Calculated properties

Q: What does rev-vdW-DF2 give for WOF4* on Si-terminated tetragonal WSi2(112) with W* preadsorbed at 18.5 nm⁻² (1.24 nm² cell) (remark: an adsorbed state may be short-lived; it may split as it lands; the layer is metastable)?
A: The shortest bond from adsorbate W to surface W is 2.76 Å, the shortest adsorbate-to-substrate F–W bond distance is 1.96 Å, the shortest adsorbate-to-substrate O–W bond distance is 1.95 Å, the largest W-F bond length inside the adsorbate is 2.31 Å and the tungsten–oxygen bond length in the adsorbate is 1.84 Å.